{"compound": "HgGa4Sb4Te", "space_group": "Cm", "method": "r²SCAN+rVV10", "equilibrium morphology flatness": 1.062, "equilibrium crystal shape (ECS) sphericity Ψ": 0.92}
{"compound": "thenardite-type cadmium orthosilicate", "method": "r²SCAN", "r2SCAN electronic dielectric constant": 3.67}